Calculated properties

At the PBEsol level, Fe2Pd6CuAg (space group Cm) shows a magnetic moment of 0.74 μB per atom.

According to PBEsol+D3(BJ)-ATM, UPtSn (space group P-62m) has a magnetic moment of 0.86 μB per atom.